First-principles data

In₃Al₂PSb₄ (Cm) | DFT-HSE06 | minimum first-shell coordination distance d_min of P: 2.391 Å | maximum distance from P to its first-shell neighbors: 2.595 Å